Computed values

| crystal | space group | system | functional | remark | result | measured |
|---|---|---|---|---|---|---|
| CsBr | Fm-3m, #225 | on the lattice of CsCl | GW (G0W0@PBE) | - | calculated smallest direct gap 6.978 eV | unstrained CsBr (Pm-3m): band gap = 7.5 eV (mean value) |
| Sc₈P₃I₃ | C2/m, #12 | -1.5% uniaxial strain along [001], other dimensions held | DFT (PBE) | - | mean distance to the nearest neighbour 2.688 Å; shortest distance from Sc to its first shell of neighbours 2.583 Å; longest distance from Sc to its first shell of neighbours 3.279 Å | - |
| LiFe2ZnAs2 | P4mm | -1% uniaxial strain along [001] | MACE-MPA-0 (machine-learned potential) | - | volume 14.4 Å³/atom | - |
| GaN | P-6m2, #187 | - | DFT-LDA | doubtful: it relaxed to a cell whose proportions differ from the given one's by over 8% | electron effective mass 0.14 m_e | GaN (phase not stated): electron mass = 0.2 m_e (isotropic, conduction band minimum) |
| ZrNbCN | P4mm, #99 | P4mm order with 17% unlike pairs | DFT (PBE) | - | lattice constant a 3.220 Å; lattice constant c 18.18 Å; density 7.407 g/cm³; mean distance to the nearest neighbour 2.248 Å | - |
| CdSiN2 | R3m | - | DFT (PBEsol) | - | volume 12.1 Å³/atom | - |
| YMn₂Sb₂ | P-3m1, #164 | - | PET-OMat-S (machine-learned potential) | - | lowest optical phonon at the zone centre (negative if imaginary) 60.67 cm⁻¹ | - |
| ordered In₀.₅Ga₀.₅Te | P-6m2, #187 | - | DFT-LDA | doubtful: the gap is so narrow that the bands may be crossed or inverted | calculated smallest direct gap 0.144 eV | - |
| ordered Ga₀.₅Al₀.₅Sb | Cm, #8 | +1.6% uniaxial strain along [001], other dimensions held | DFT (PBE) | - | calculated band gap 0.37 eV | - |
| 2H-MoTe₂ | - | +3.6% uniaxial strain along [1-100] | rVV10 | - | hole mass (harmonic mean over directions) 1.237 m_e; energy relative to the unstrained cell 10.20 meV/atom; uniaxial stress, positive in tension 3.340 GPa | - |
| MoZrN₂ | P4/mmm, #123 | - | AM05 | - | volume 10.8 Å³/atom | - |
| GaSc₂N₃ | P3m1, #156 | - | DFT-LDA | - | volume 13.0 Å³/atom | - |